| Compound | Space group | Method | Remark | Average electron effective mass [m₀] |
|---|---|---|---|---|
| GePtZr | F-43m, cubic | DFT-r2SCAN | - | 1.10 |
| Na4Mg2Zn2Sb3As | Fmm2 | DFT-PBEsol | - | 0.07 |
| BiClS2Sr | C2/m, monoclinic | DFT-r2SCAN | - | 0.40 |
| CaI6RhTl | P312, trigonal | r2SCAN-L | - | 0.89 |
| AlO3Pb | P-31m, trigonal | DFT-r2SCAN | - | 0.14 |
| SrCaBi2F10 | C2 | SOGGA | - | 1.41 |
| LuInOSe2 | P4/nmm | DFT-r2SCAN | - | 0.17 |
| Ag2I6Te | R-3, rhombohedral | r2SCAN+D3(BJ) | - | 1.53 |
| ordered Sn0.5Si0.25Ge0.25O2 | I-4m2, tetragonal | r2SCAN-L | - | 0.24 |
| As2O8PtSr | C2/m, monoclinic | DFT-PBEsol | doubtful | 1.52 |
| Hf2S5SeSn | P3m1, trigonal | rVV10 | - | 0.55 |
| Br4Cs2I2Sn | I4/mmm, tetragonal | DFT-r2SCAN | - | 0.36 |
| Ag3KSe4Zr | P-43m, cubic | DFT (LDA) | - | 0.24 |
| C2I4S2 | P21/c, monoclinic | r2SCAN+D3(BJ) | - | 0.80 |
| AlO6Pb2Ta | P4/mmm, tetragonal | DFT-PBEsol | doubtful | 0.41 |
| H2Rb2SSe | Pm, monoclinic | WC | - | 0.36 |